First-principles data

* rhombohedral InZrSeS (R3m, rhombohedral), (11-20) face, thickness t = 3.6 Å: r²SCAN+SOC electronic DOS in a window of about ±0.2 eV centered on the Fermi energy 0.485 states/eV per atom
* Au2AgCuIn (R3m): optPBE-vdW electronic DOS in a window of about ±0.2 eV centered on the Fermi energy 0.302 states/eV per atom
* rhombohedral Al₄Cu₃ (R-3m, rhombohedral), (11-20) face, thickness t = 4.2 Å: PBEsol (remark: doubtful) electronic DOS in a window of about ±0.2 eV centered on the Fermi energy 0.546 states/eV per atom
* Ag₃Au₂, thin (0001)-oriented layer, ~12 Å slab cut parallel to {111} of the cubic parent structure, with Li occupying the outermost Ag sites: r2SCAN electronic DOS in a window of about ±0.2 eV centered on the Fermi energy 0.350 states/eV per atom
* monoclinic IrK₂Cl₂Br₄ (C2/m, monoclinic), (110) face, thickness t = 11.5 Å: PBEsol electronic DOS in a window of about ±0.2 eV centered on the Fermi energy 0.743 states/eV per atom, near-EF spin polarization -58.42 %, maximum site-projected spin moment 0.515 μB
* monoclinic RhFeS₄ (P2₁/c, monoclinic), (010) face, thickness t = 8.2 Å: HSE06 electronic DOS in a window of about ±0.2 eV centered on the Fermi energy 0.266 states/eV per atom
* cubic Sn₂Ti₆O (Fm-3m, cubic), (111) face, thickness t = 14.3 Å: LDA electronic DOS in a window of about ±0.2 eV centered on the Fermi energy 1.289 states/eV per atom
* triclinic MoTi₅ (P-1, triclinic), (110) face, thickness t = 10.5 Å: LDA electronic DOS in a window of about ±0.2 eV centered on the Fermi energy 1.553 states/eV per atom
* tetragonal Al₄Ni₂PtIr (I4mm, tetragonal): PBEsol electronic DOS in a window of about ±0.2 eV centered on the Fermi energy 0.452 states/eV per atom, G_VRH 61.66 GPa, E_Hill 167.3 GPa, c11 305.1 GPa, c12 100.6 GPa, c13 179.7 GPa
* tetragonal In₄AuNi (P4/mmm, tetragonal), (101) face, thickness t = 7.3 Å: r2SCAN electronic DOS in a window of about ±0.2 eV centered on the Fermi energy 0.493 states/eV per atom
* cubic CoLaSrH₆ (F-43m, cubic), (110) face, thickness t = 10.3 Å: PBEsol electronic DOS in a window of about ±0.2 eV centered on the Fermi energy 0.350 states/eV per atom, near-EF spin polarization 24.72 %, maximum site-projected spin moment 0.579 μB
* Y3AsS2 (P-3m1): LDA electronic DOS in a window of about ±0.2 eV centered on the Fermi energy 0.387 states/eV per atom